At the r²SCAN on HSE06 geometries level, Mg_Ga-Hᵢ in monoclinic Ga₂O₃ (charge +1, spin 1/2, on the Ga site with 6 O at a mean 2.00 Å, about C1 symmetry, nucleus: Ga with 4 O at 1.80 to 1.92 Å, 1.92 Å from the atom with the most spin) shows a ⁶⁹Ga quadrupolar coupling constant CQ of 28.5 MHz and a spin-up minus spin-down electron count in the atom's Voronoi cell of -0.006 electrons. According to r²SCAN on HSE06 geometries, Ge_Ga-Va_Ga in gallium nitride (GaN) (charge 0, spin 1, about C1 symmetry, nucleus: Ga with 4 N at 1.92 to 1.95 Å, 1.92 Å from the atom with the most spin, the lower in isotropic coupling's size of 2 such) has a ⁶⁹Ga quadrupolar coupling constant CQ of 11.0 MHz and a spin-up minus spin-down electron count in the atom's Voronoi cell of -0.007 electrons. At the HSE level, interstitial N in InGaZnO4 (P2/m) (Ga and Zn ordered in rows, charge +1, spin 1, about Cs symmetry, nucleus: Ga with 5 O at 1.87 to 2.11 Å, 2.59 Å from the atom with the most spin) (remark: this charge is never the stable one) shows a ⁶⁹Ga quadrupolar coupling constant CQ of 13.3 MHz, an EFG asymmetry parameter η of 0.17, a spin-up minus spin-down electron count in the atom's Voronoi cell of 0.007 electrons, a net s-electron spin within the atom's projector augmented-wave sphere of 0.002 electrons, an atomic p spin population ρp (PAW sphere) of 0.001 electrons and a d contribution to the site's PAW-sphere spin magnetisation of 0.004 electrons. At the DD-PBE0 on HSE06 geometries level, Ga on Hf's site in HfZrO4 (Pc) (polar orthorhombic phase, Hf and Zr in alternate (001) planes, charge 0, spin 1/2, about C1 symmetry, nucleus: Ga with 6 O at 1.98 to 2.05 Å, part of the defect, 2.03 Å from the atom with the most spin) (remark: a lower, rearranged state exists) shows a ⁶⁹Ga quadrupolar coupling constant CQ of 12.6 MHz and a spin-up minus spin-down electron count in the atom's Voronoi cell of -0.009 electrons.